DFT (r2SCAN) run on Σ33 (225)[1-10] symmetric tilt grain boundary in fcc Al (remark: this method missed its lab check; a lower structure may exist; may depend on the cell's size) finished: GB energy = 0.452 J m⁻², areal excess volume = 0.18 Å